Computed values

## R-3m RbLuSe2(0001) deposited on Cmcm InPO4(010)
r2SCAN+rVV10 with HSE06 band edges results
valence band offset E_v(film) − E_v(substrate): 2.88 eV
conduction band offset E_c(film) − E_c(substrate): 1.01 eV

## I4/mmm Na3PaF8(001) deposited on I-4 ZnAl2Se4(100)
r2SCAN+rVV10 with HSE06 band edges results
valence band offset E_v(film) − E_v(substrate): -0.765 eV
conduction band offset E_c(film) − E_c(substrate): 2.31 eV

## P4/nmm WO3(001) deposited on Pm-3m Sr3BiN(100)
r2SCAN+rVV10 with HSE06 band edges results
valence band offset E_v(film) − E_v(substrate): -1.82 eV
conduction band offset E_c(film) − E_c(substrate): -0.876 eV

## P-3m1 HfSe2(0001) deposited on P-62m CaAgAs(10-10)
r2SCAN+rVV10 with HSE06 band edges results
valence band offset E_v(film) − E_v(substrate): -0.855 eV

## R-3m Ca2AsI(10-14) deposited on P4mm PbTiO3(100)
r2SCAN+rVV10 with HSE06 band edges results
valence band offset E_v(film) − E_v(substrate): 2.40 eV
conduction band offset E_c(film) − E_c(substrate): 1.65 eV

## R3m BaTiO3(11-20) on Pm-3m SrTiO3(100), fit 2
r2SCAN+rVV10 with HSE06 band edges results
valence band offset E_v(film) − E_v(substrate): -0.454 eV
conduction band offset E_c(film) − E_c(substrate): -0.123 eV
experiment: the interface of SrTiO3 with BaTiO3: valence band offset = 0 eV (in size)

## P-4m2 AlInAs2(001) [zincblende (100)] on P42/ncm AuBr(001)
r2SCAN+rVV10 with HSE06 band edges results
valence band offset E_v(film) − E_v(substrate): 1.39 eV
conduction band offset E_c(film) − E_c(substrate): 0.282 eV

## R-3m NaHoS2(0001) deposited on I-42m Ag2BaGeS4(100)
r2SCAN+rVV10 with HSE06 band edges results
remark: 4f levels left out
valence band offset E_v(film) − E_v(substrate): 0.462 eV
conduction band offset E_c(film) − E_c(substrate): 1.95 eV